First-principles data

rev-vdW-DF2//r2SCAN+rVV10 run on amorphous SiO2 with 4.1 OH per nm², reaction [C2H3O2]* + MoCl5 → Cl* + [C2H3O2]MoCl4 at a full inhibitor layer of acetic acid (bound by AcOH + OH* → C2H3O2* + H2O; 3.4 per nm²), 1.45 nm² cell (remark: not checked against measurements; from a constrained structure, not a true saddle; one patch of a glass that a learned potential made; the slab has a lower form) finished: saddle-point energy relative to the isolated reactants = 0.78 eV, energy barrier with respect to the adsorbed state = 1.78 eV
rev-vdW-DF2//r2SCAN+rVV10 run on a-Al2O3 with an OH site density of 7.2 sites/nm², reaction W(CO)6 → W(CO)5* + CO at a full inhibitor layer of aniline (bound by aniline + OH* → C6H6N* + H2O; 4.5 per nm²), less one molecule per cell,, slab cell with a surface area of 1.11 nm² (remark: not checked against measurements; from a constrained structure, not a true saddle; one patch of a glass that a learned potential made; the slab has a lower form) finished: saddle-point energy relative to the isolated reactants = 2.48 eV, energy barrier with respect to the adsorbed state = 2.90 eV, change in transition-state energy on inhibition, inhibited minus uninhibited, most favourable site on each surface = 1.79 eV
rev-vdW-DF2//r2SCAN+rVV10 run on bare Ru(0001) slab, reaction HfCp(NMe2)3 → Hf(C5H5)(NMe2)2* + NMe2* (HfCp(NMe2)3 = (cyclopentadienyl)tris(dimethylamido)hafnium) at a full inhibitor layer of 3-hexyne (bound by hexyne → C6H9* + ½ H2; 3.2 per nm²), slab cell with a surface area of 1.57 nm² (remark: not checked against measurements; from a constrained structure, not a true saddle; the inhibitors move aside, over an unknown barrier) finished: saddle-point energy relative to the isolated reactants = 3.09 eV, energy barrier with respect to the adsorbed state = 3.81 eV, change in transition-state energy on inhibition, inhibited minus uninhibited, most favourable site on each surface = 4.86 eV
r2SCAN on r2SCAN+rVV10 geometries run on porous organosilicate glass (SiCOH) with two methyl groups to three Si (modelled as Si27C18O45H54), reaction Si-CH3 + HCl → Si-Cl + CH4 of one molecule with one Si-CH3 bond, lowest found in a search over such bonds (remark: barely checked against measurements; the glass is a bond-switching model; probably about 0.2 eV too low, to judge by coupled cluster on molecules) finished: ΔE‡ (relative to the separated gas molecule and glass) = 1.60 eV
r2SCAN+rVV10 run on bare Mo(110), reaction [C5H14NSi]* + GaMe3 → Me* + [C5H14NSi]GaMe2* (GaMe3 = trimethylgallium) at a full inhibitor layer of (dimethylamino)trimethylsilane (bound by SiMe3(NMe2) → SiC5H14N* + ½ H2; 2.0 per nm²), 1.54 nm² cell (remark: not checked against measurements; from a constrained structure, not a true saddle) finished: saddle-point energy relative to the isolated reactants = 0.33 eV, energy barrier with respect to the adsorbed state = 0.78 eV
rev-vdW-DF2 on r2SCAN+rVV10 geometries run on glassy Na2Si2O5, reaction Si-O + H2O → Si-OH + H-O of one molecule with one Si-O bond, local environment of one typical 1.56 Å bond: 4 O around the attacked Si, 1 Si and 3 Na around the departing O, with angles of 112°, 113° and 144° to the bond at the latter (remark: barely checked against measurements; a learned potential made the glass; other bonds change too; probably about 0.2 eV too low, to judge by coupled cluster on molecules; the search is unsure in glasses with a metal; the attacked bond doesn't fully break; includes a lasting rearrangement of the glass) finished: ΔE‡ (relative to the separated gas molecule and glass) = 1.06 eV
optB88-vdW//r2SCAN+rVV10 run on bare W(110) slab, reaction HfCpCl3 → C5H4Cl3Hf* + H* (by C-H scission; HfCpCl3 = trichloro(cyclopentadienyl)hafnium) at a full inhibitor layer of aniline (bound by aniline → C6H6N* + ½ H2; 2.0 per nm²), slab cell with a surface area of 1.48 nm² (remark: not checked against measurements) finished: saddle-point energy relative to the isolated reactants = -0.32 eV, energy barrier with respect to the adsorbed state = 0.52 eV, change in transition-state energy on inhibition, inhibited minus uninhibited, most favourable site on each surface = 1.89 eV, ΔE, separated reactants → adsorbed products = -0.69 eV
RPBE//r2SCAN+rVV10 run on bare Cu(111) slab, reaction CH3O3S* + H2O → MeSO3H + OH* at a full inhibitor layer of methanesulfonic acid (bound by MeSO3H → CH3SO3* + ½ H2; 5.4 per nm²), slab cell with a surface area of 1.48 nm² (remark: r2SCAN+rVV10 missed its lab check on layers' densities and losses; other bonds change too) finished: saddle-point energy relative to the isolated reactants = 0.62 eV, ΔE, separated reactants → adsorbed products = 0.25 eV, reaction energy from the separated reactants to the separated products = -0.30 eV, reaction energy for desorption of the gaseous product = -0.54 eV
r2SCAN+rVV10 run on clean TiN(100) surface, reaction Ru(tmm)(CO)3 → Ru(tmm)(CO)2* + CO* (Ru(tmm)(CO)3 = tricarbonyl(trimethylenemethane)ruthenium) at a full inhibitor layer of thiophene (bound by thiophene → C4H3S* + ½ H2; 3.9 per nm²), slab cell with a surface area of 1.78 nm² (remark: not checked against measurements; from a constrained structure, not a true saddle; its electronic state is in doubt; the top may be a constrained point on the way into the layer) finished: saddle-point energy relative to the isolated reactants = 0.99 eV, energy barrier with respect to the adsorbed state = 1.80 eV, change in transition-state energy on inhibition, inhibited minus uninhibited, most favourable site on each surface = 1.76 eV
HSE06-D3(BJ)//r2SCAN+rVV10 run on a-Ta2O5 with an OH site density of 4.7 sites/nm², reaction O-H* + MoO2Cl2 → O-MoO2Cl* + HCl at a full inhibitor layer of butylphosphonic acid (bound by BuPO3H2 + OH* → PC4H10O3* + H2O; 4.7 per nm²), less one molecule per cell,, slab cell with a surface area of 1.27 nm² (remark: not checked against measurements; one patch of a glass that a learned potential made; the reference layer relaxed to a lower form; the slab has a lower form) finished: saddle-point energy relative to the isolated reactants = 0.66 eV, energy barrier with respect to the adsorbed state = 1.95 eV, change in transition-state energy on inhibition, inhibited minus uninhibited, most favourable site on each surface = 2.03 eV, ΔE, separated reactants → adsorbed products = -0.28 eV, reaction energy from the separated reactants to the separated products = -0.07 eV
HSE06-D3(BJ)//r2SCAN+rVV10 run on model native oxide of Cu: Cu2O(100), bridging OH coverage 5.6 per nm², reaction TiCl4 → TiCl3* + Cl* (with one of the surface's OH pulled off it and onto the Ti, so that the unit has no bond to the surface), slab cell with a surface area of 1.43 nm² (remark: r2SCAN+rVV10 missed its lab check on barriers) finished: saddle-point energy relative to the isolated reactants = -1.25 eV
rev-vdW-DF2//r2SCAN+rVV10 run on a-Si3N4 slab terminated by NH2 (4.3 nm⁻²) and NH (4.3 nm⁻²), reaction N-H* + Ru(dmpd)2 → N-Ru(dmpd)* + Hdmpd (Ru(dmpd)2 = bis(2,4-dimethylpentadienyl)ruthenium) at a full inhibitor layer of acetic acid (bound by AcOH + NH2* → C2H3O2* + NH3; 4.3 per nm²), less one molecule per cell,, slab cell with a surface area of 1.16 nm² (remark: not checked against measurements; a spectator ligand has slipped on or left its metal; its edge-sharing tetrahedra may be unusually reactive; one patch of a glass that a learned potential made; the slab has a lower form) finished: saddle-point energy relative to the isolated reactants = 2.33 eV, energy barrier with respect to the adsorbed state = 3.05 eV, change in transition-state energy on inhibition, inhibited minus uninhibited, most favourable site on each surface = 1.96 eV, ΔE, separated reactants → adsorbed products = 1.44 eV
rev-vdW-DF2 on r2SCAN+rVV10 geometries run on amorphous SiO2 with one OH group to six Si (modelled as Si36O75H6), reaction Si-OH + HF → Si-F + H2O of one molecule with one Si-OH bond, at one 1.61 Å bond picked as typical, with the attacked Si bonded to 4 O, and the leaving O to 1 H and 1 Si at an angle of 119° to the bond (remark: barely checked against measurements; the glass is a bond-switching model; probably about 0.2 eV too low, to judge by coupled cluster on molecules; a higher saddle may lie on the way) finished: ΔE‡ (relative to the separated gas molecule and glass) = 0.65 eV, activation energy relative to the molecule's lowest-energy state next to the bond = 0.99 eV
r2SCAN+rVV10 run on glassy Si4O5N2, reaction Si-O + NH3 → Si-NH2 + H-O of one molecule with one Si-O bond, site selected as typical, Si–O distance 1.61 Å, first shell of 3 O and 1 N for the attacked Si and 2 Si for the leaving O, Si–O–Si = 131° (remark: barely checked against measurements; a learned potential made the glass; probably about 0.2 eV too low, to judge by coupled cluster on molecules; the attacked bond doesn't fully break) finished: ΔE‡ (relative to the separated gas molecule and glass) = 1.85 eV, activation energy relative to the molecule's lowest-energy state next to the bond = 1.78 eV
r2SCAN+rVV10 run on hydroxylated monoclinic ZrO2(-111) facet bearing 4.5 bridging OH groups per square nanometer, reaction O-H* + Zr(NMe2)4 → O-Zr(NMe2)3* + HNMe2 (Zr(NMe2)4 = tetrakis(dimethylamido)zirconium) at a full inhibitor layer of (dimethylamino)trimethylsilane (bound by SiMe3(NMe2) + H* → SiC3H9* + C2H7N; 3.0 per nm²), less one molecule per cell,, slab cell with a surface area of 1.33 nm² (remark: not checked against measurements; a higher saddle may lie on the way; an unconfirmed saddle) finished: saddle-point energy relative to the isolated reactants = -0.72 eV, energy barrier with respect to the adsorbed state = 0.50 eV, change in transition-state energy on inhibition, inhibited minus uninhibited, most favourable site on each surface = 1.87 eV
r2SCAN+rVV10 run on glassy Si2N2O, reaction Si-N + NH3 → Si-NH2 + H-N of one molecule with one Si-N bond, one 1.76 Å bond picked for low TS energy and forming Si–N–Si angles of 116° and 130°, with 2 O and 2 N on the attacked Si and 3 Si on the leaving N (remark: barely checked against measurements; a learned potential made the glass; probably about 0.2 eV too low, to judge by coupled cluster on molecules) finished: ΔE‡ (relative to the separated gas molecule and glass) = 0.41 eV, activation energy relative to the molecule's lowest-energy state next to the bond = 0.57 eV
rev-vdW-DF2//r2SCAN+rVV10 run on clean Si(001)-2×1 with rebonded SB steps, reaction AsH2C(CH3)3(g) → AsHC(CH3)3* + H* (dissociative adsorption) at the two atoms of the upper terrace's last dimer (bare Si and bare Si), 4.73 nm² cell (remark: r2SCAN+rVV10 missed its lab check on barriers; a bare dimer is flat rather than buckled in some state; the steps were kept buckled, though a level form with spins is lower in some methods) finished: energy of the transition state above the separated reactants = -0.68 eV
rev-vdW-DF2 on r2SCAN+rVV10 geometries run on glassy Al3O3N, reaction Al-N + H2O → Al-OH + H-N of one molecule with one Al-N bond, at one 1.87 Å Al–N bond selected for a low transition-state energy, attacked Al coordinated by 3 O and 1 N, leaving N by 4 Al at 87°, 116° and 129° to that bond (remark: barely checked against measurements; a learned potential made the glass; other bonds change too; probably about 0.2 eV too low, to judge by coupled cluster on molecules; the search is unsure in glasses with a metal; the attacked bond doesn't fully break) finished: ΔE‡ (relative to the separated gas molecule and glass) = 0.45 eV
rev-vdW-DF2//r2SCAN+rVV10 run on amorphous MoO3 surface bearing 4.1 OH groups per square nanometer, a model of the native oxide on Mo metal, reaction MoCl5 → MoCl4* + Cl* at a full inhibitor layer of aniline (bound by aniline + OH* → C6H6N* + H2O; 2.7 per nm²), less one molecule per cell,, slab cell with a surface area of 1.46 nm² (remark: not checked against measurements; a structure isn't fully relaxed; from a constrained structure, not a true saddle; one patch of a glass that a learned potential made) finished: saddle-point energy relative to the isolated reactants = -0.58 eV, energy barrier with respect to the adsorbed state = 1.08 eV, change in transition-state energy on inhibition, inhibited minus uninhibited, most favourable site on each surface = 0.17 eV
HSE06-D3(BJ)//r2SCAN+rVV10 run on a-HfO2 with an OH site density of 6.7 sites/nm², reaction [C2H5O]* + MoO2Cl2 → Cl* + [C2H5O]MoO2Cl at a full inhibitor layer of ethanol (bound by EtOH + OH* → C2H5O* + H2O; 5.9 per nm²), slab cell with a surface area of 1.19 nm² (remark: not checked against measurements; from a constrained structure, not a true saddle; one patch of a glass that a learned potential made; the constraint may raise the top) finished: saddle-point energy relative to the isolated reactants = -0.37 eV, energy barrier with respect to the adsorbed state = 0.36 eV
PBE0-D3(BJ) on r2SCAN+rVV10 geometries run on carbon-doped oxide (SiCOH) with one CH3 for every three Si (amorphous Si30C10O55H30 model), reaction Si-O + H2 → Si-H + H-O of one molecule with one Si-O bond, a single typical 1.61 Å bond between the attacked Si (bound to 4 O) and the leaving O (bound to 2 Si, bond angle 132°) (remark: barely checked against measurements; the glass is a bond-switching model; probably about 0.2 eV too low, to judge by coupled cluster on molecules) finished: ΔE‡ (relative to the separated gas molecule and glass) = 2.59 eV, activation energy relative to the molecule's lowest-energy state next to the bond = 2.71 eV
PBE0-D3(BJ) on r2SCAN+rVV10 geometries run on phosphosilicate glass with one P to eight Si (modelled as Si32P4O74), reaction Si-O + HBr → Si-Br + H-O of one molecule with one Si-O bond, at one 1.63 Å bond picked for a low transition state, with the attacked Si bonded to 4 O, and the leaving O to 2 Si at an angle of 127° to the bond (remark: barely checked against measurements; the glass is a bond-switching model; probably about 0.2 eV too low, to judge by coupled cluster on molecules) finished: ΔE‡ (relative to the separated gas molecule and glass) = 0.55 eV, activation energy relative to the molecule's lowest-energy state next to the bond = 0.90 eV
r2SCAN+rVV10 run on clean Si(001)-(2×1) surface, reaction NH3(g) → NH2* + H* (dissociative adsorption) at the two atoms of one dimer (bare Ge and bare Ge), lateral cell area of 2.36 nm² (remark: this method missed its lab check on barriers) finished: energy of the transition state above the separated reactants = 0.08 eV, ΔE‡_rev = 1.16 eV
HSE06-D3(BJ)//r2SCAN+rVV10 run on wurtzite-structure (B4) CoO(0001) with 5.7 bridging OH per nm², standing in for the native oxide of cobalt, reaction HfCl4 → HfCl3* + Cl*, slab cell with a surface area of 1.40 nm² (remark: r2SCAN+rVV10 missed its lab check on barriers) finished: saddle-point energy relative to the isolated reactants = -2.97 eV